reaction RhF6* + B* → RhF5* + BF* on Rh(111) precovered with 23.8 B per nm², 1.01 nm² cell by optB88-vdW//rev-vdW-DF2 (remark: the same calculation in rev-vdW-DF2 missed its lab check on clean surfaces' barriers; the layer has a lower arrangement that the search missed; the barrier may be too high, as the path starts above the reactants' lowest state; the surface itself rearranges; the layer rearranges into a lower form than its reference; only an estimate, as no saddle converged; further bonds break past the saddle) -> energy of the transition state less that on the clean surface, both relative to the gas -2.44 eV
α-cristobalite SiO2(101) with 4.9 single silanols per nm², band of the torsion of OH bonded to Si (2 modes per cell) at the reacting site after the step O-H* + MoCl5 → O-MoCl4* + HCl, 1.6 nm² cell by r2SCAN+rVV10 (remark: such values missed their lab check in r2SCAN+rVV10; the product may have lower forms; less sure, as it couples to atoms that were held) -> harmonic wavenumber (intensity-weighted mean) 497 cm-1, harmonic wavenumber with D in place of H 359 cm-1
the reactant complex of the gas-phase ligand exchange RhCl3 + BBr3 → RhBrCl2 + BBr2Cl, singlet by ωB97M-V//ωB97X-D3(BJ) (remark: not checked against measurements; a ground state's spin is unsure) -> enthalpy at 298 K relative to the separated reactants -69.1 kJ/mol
As-site N near the Al2O3/In0.5Ga0.5As(001) interface with arsenic-terminated In0.5Ga0.5As, 3.8 Å into the In0.5Ga0.5As from interface 1, the upper As-terminated (001) face of In0.5Ga0.5As against Al2O3 by DFT-r2SCAN (remark: one site in one model; shallow levels aren't counted) -> stable charge across the gap of In0.5Ga0.5As 0.00 e